DFT results

r2SCAN+U+rVV10 run on FeI₆U (C2/m, No. 12) finished: avg. Bader charge (Fe) = 1.03 e, avg. Bader charge (U) = 1.95 e, avg. Bader charge (I) = -0.50 e
DFT (r2SCAN) run on FeIr₂Zn (C2/m, No. 12) finished: μ_0M_s = 0.81 T, DOS spin polarization at EF = -34 %
hybrid DFT (HSE06) run on BaICl (Pnma) finished: computed bandgap energy = 4.65 eV
r2SCAN+rVV10 run on Ce₂Rb₃ScTe₆ (C2/m, No. 12) finished: m*_DOS (electrons) = 4.9 m_0, conduction band effective density of states Nc at room temperature = 2.7e+20 cm^-3, separation between the lowest conduction band and the next one of the same spin = 0.00 eV, effective hole mass for density of states calculations = 29 m_0, Nv at room temperature = 4e+21 cm^-3, valence-band separation Ev1 − Ev2 within the VBM spin channel = 0.73 eV